First-principles data

According to harmonic transition-state theory on r2SCAN+rVV10//rev-vdW-DF2, the reaction Ir(acac)3* → Ir(acac)2* + acac* on Ir(211) precovered with 4.4 Al per nm² (1.82 nm² cell, acac: acetylacetonate) (remark: the same calculation in rev-vdW-DF2 missed its lab check on clean surfaces' barriers; DFT didn't follow the whole path; may be too fast, as any rise to the separated fragments isn't counted) has a log10 k_f(200 °C) in s⁻¹ of 1.6, a log10 k_f(300 °C) in s⁻¹ of 4.1, a log10 k_f(400 °C) in s⁻¹ of 5.8 and a log10 of the reaction probability per gas-surface collision at 300 °C of 0.0.
At the harmonic transition-state theory on optB88-vdW//rev-vdW-DF2 level, the reaction MoCp2Cl2* → MoCpCl2* + (Cp)* on Mo(110) precovered with 11.4 H per nm² (1.75 nm² cell) (remark: the same calculation in rev-vdW-DF2 missed its lab check on clean surfaces' barriers; an adsorbed state may be short-lived; DFT didn't follow the whole path; may be too fast, as any rise to the separated fragments isn't counted) shows a log10 k_f(200 °C) in s⁻¹ of -1.3, a log10 k_f(300 °C) in s⁻¹ of 1.1 and a log10 k_f(400 °C) in s⁻¹ of 2.8.
According to harmonic transition-state theory on optB88-vdW//rev-vdW-DF2, the surface reaction RuCl2(CO)3_ad → RuCl(CO)3_ad + Cl_ad on Al-terminated RuAl(100) in the presence of 13.0 coadsorbed H per nm² (1.07 nm² cell) (remark: the same calculation in rev-vdW-DF2 missed its lab check on clean surfaces' barriers; the layer rearranges into a higher form than its reference, and a lower one may exist; it may split as it lands; may be too fast, as any rise to the separated fragments isn't counted) has a log10 k_f(200 °C) in s⁻¹ of 10.7, a log10 k_f(300 °C) in s⁻¹ of 11.0 and a log10 k_f(400 °C) in s⁻¹ of 11.3.
According to harmonic transition-state theory on RPBE//rev-vdW-DF2, CH3NC(CH2)N(ads) → CH2CN(ads) + CH3N(ads) on NiAl(100) with Al termination has a log10 k_f(200 °C) in s⁻¹ of 2.0, a log10 k_f(300 °C) in s⁻¹ of 4.1, a log10 k_f(400 °C) in s⁻¹ of 5.5 and a base-10 logarithm of the per-site reverse rate constant in s⁻¹ at 300 °C and unit coverages of 5.0.
According to harmonic transition-state theory on rev-vdW-DF2, the formation of surface-bound C6H6 and H from adsorbed cyclo[CH2CHCHCHCHCH] on Rh(100) (remark: this method missed its lab check on barriers; the saddle is mainly another motion than the bond's breaking) has a log10 k_f(200 °C) in s⁻¹ of 10.7, a log10 k_f(300 °C) in s⁻¹ of 11.0, a log10 k_f(400 °C) in s⁻¹ of 11.2 and a base-10 logarithm of the per-site reverse rate constant in s⁻¹ at 300 °C and unit coverages of 2.4.
At the harmonic transition-state theory on optB88-vdW//rev-vdW-DF2 level, the reaction Ru(CH3)(Cp)* → Ru(CH3)* + (Cp)* on Ru(0001) (remark: the same calculation in rev-vdW-DF2 missed its lab check on barriers; an adsorbate's ring lies on the surface, and has nearly left its metal; DFT didn't follow the whole path) shows a log10 k_f(200 °C) in s⁻¹ of 9.0, a log10 k_f(300 °C) in s⁻¹ of 9.7 and a log10 k_f(400 °C) in s⁻¹ of 10.2.